DFT results

fcc Cu Σ9 (221)[1-10] symmetrical tilt grain boundary containing B, solute coverage 1.3 atoms/nm² by RPBE (remark: the same calculation in r2SCAN missed its lab check) => minimum segregation energy over all sites, relative to the most stable bulk Cu site (negative if bound) -1.06 eV